With HSE06, we obtain for a (100)-oriented InZn2La2 surface in P4/mbm (10.8-Å-thick slab) a calculated bandgap energy of 0.00 eV.